First-principles data

When Na4Mg2SeS3 (Fmm2) (+1.5% uniaxial strain along [010]) is calculated with PBE0@PBE, the calculated smallest direct gap is 4.292 eV. We ran GGA-PBEsol on Nb2Cr2CN (P4mm, #99) (uniaxial ε_[100] = +3%, ε_⊥ = 0) and found that its mean distance to the nearest neighbour is 2.048 Å, its shortest distance from N to its first shell of neighbours is 1.969 Å and its longest distance from N to its first shell of neighbours is 2.246 Å. When Ge2Sc2S2Te3 (Cm) is calculated with LDA, the electron effective mass is 0.64 electron masses. When Co7Ni (Pmm2, #25) (biaxially strained by +1.5% in the (001) plane) is calculated with r²SCAN, the longest distance from Ni to its first shell of neighbours is 2.511 Å and the strain normal to the (001) plane is -1.493 %.